At the PBE level, In3NPAs (P3m1) shows a volume of 23.8 Å³/atom.